First-principles data

r2SCAN+rVV10 with HSE06 band edges run on wurtzite MgTe [P63mc], interstitial H, in the growth that favours it most finished: defect formation energy at mid-gap = 1.88 eV
r2SCAN+rVV10 with HSE06 band edges run on 1T-SnSe2, V_Se defect, optimal growth conditions for forming the defect (remark: further charges may be stable) finished: defect formation energy at mid-gap = 0.92 eV